MgPd<sub>4</sub>Ag in #65 was studied in r²SCAN, where its mean interband ε2 from 800 to 2500 nm equals 32. Within r2SCAN+rVV10, SrBiCuSe<sub>3</sub> in #11 is found to have a gap slope with pressure of 68.1 meV/GPa, a calculated gap slope with log volume of -3.28 eV, a calculated least direct gap slope with log volume of -3.40 eV and a hydrostatic bulk modulus of 48.2 GPa. Within r2SCAN+rVV10, C<sub>5</sub>H<sub>7</sub>NO<sub>5</sub>S in #14 is found to have a mean Bader charge (C) of 0.56 e, a mean Bader charge (H) of 0.11 e, a mean Bader charge (O) of -1.19 e, a mean Bader charge (N) of -0.72 e and a mean Bader charge (S) of 3.12 e. CsCrW2O8 in P-3m1 was studied in r2SCAN+U, where its sizes of spin moments (with spin-orbit coupling, Cr) equals 2.38 μB. Within r2SCAN+U+rVV10, RbCrSn<sub>2</sub>Cl<sub>8</sub> in #2 is found to have a nearest neighbours (Cr–Cl) of 2.35 Å, a nearest neighbours (Sn–Cl) of 2.56 Å and a nearest neighbours (Rb–Cl) of 3.27 Å. Ca<sub>3</sub>Pt<sub>4</sub>Ga<sub>7</sub> in #12 was studied in r²SCAN, where its states at the Fermi level equals 0.34 per eV per atom. NaBa<sub>2</sub>Cu<sub>3</sub>O<sub>6</sub> in #69 was studied in r²SCAN, where its elastic constant (C44) equals 31.3 GPa, its elastic constant (C55) equals 26.8 GPa and its elastic constant (C66) equals 29.2 GPa. Sr<sub>2</sub>GeS<sub>4</sub> in #40 was studied in r2SCAN+rVV10, where its electron density of states mass equals 0.59 m_e, its effective density of conduction states at 300 K equals 1.1e+19 per cm³, its distance to the next conduction band equals 0.54 eV, its hole mass equals 2.0 m_e, its hole density of states mass equals 2.2 m_e and its effective density of valence states at 300 K equals 8.2e+19 per cm³. beta-Mg<sub>3</sub>As<sub>2</sub> was studied in r2SCAN shifted to the HSE06 gap, where its refractive index at 589 nm (across c) equals 3.39 and its refractive index at 589 nm (along c) equals 3.63. Rb<sub>2</sub>Zr<sub>3</sub>OF<sub>12</sub> in #166 was studied in r2SCAN+SOC, where its valence spin splitting equals 0.00 meV, its valence spin splitting coefficient α equals 0.00 eV Å, its conduction spin splitting equals 0.00 meV and its conduction spin splitting coefficient α equals 0.00 eV Å. SrSn2P2 in R-3m was studied in r2SCAN+rVV10, where its mean Bader basin volume (Sr) equals 19.1 Å³, its mean Bader basin volume (Sn) equals 24.6 Å³ and its mean Bader basin volume (P) equals 30.2 Å³. Hf9W4As in P63/mmc was studied in r²SCAN, where its volume equals 20.2 Å³ per atom. P<sub>2</sub>Se in #12 was studied in r2SCAN+rVV10, where its hole mass (at 12° from [101]) equals 0.22 m_e, its hole mass (at 24° from c) equals 1.3 m_e and its hole mass (along b) equals 2.2 m_e. Within r²SCAN, LaCo<sub>4</sub>Sn<sub>6</sub> in #121 is found to have a magnetisation of 0.12 T and a spin polarisation at Fermi level of -7 %. Within r²SCAN, Sr<sub>2</sub>PdPtSn<sub>4</sub> in #38 is found to have a bulk modulus of 58 GPa. Within r²SCAN, NaPdIO6 in P312 is found to have an electron mass (in the ab plane) of 2.6 m_e and an electron mass (along c) of 3.9 m_e.